Computed values

Calculations on Cl at the Σ19 (116)[1-10] symmetric tilt grain boundary in bcc Mo (one solute atom per 0.61 nm²) with DFT-PBEsol (remark: only its sign in r2SCAN was checked against measurements) yield a solute-induced change in the work of separation per solute atom in the Rice-Wang model, solute staying where cleavage leaves it (negative = embrittling) of -2.90 eV.
Calculations on tantalum impurity at the CSL Σ9 (221)[1-10] symmetric tilt boundary in fcc copper (area per solute atom of 0.77 nm²) with DFT-PBEsol (remark: only its sign in r2SCAN was checked against measurements) yield a solute-induced change in the work of separation per solute atom in the Rice-Wang model, solute staying where cleavage leaves it (negative = embrittling) of 0.84 eV.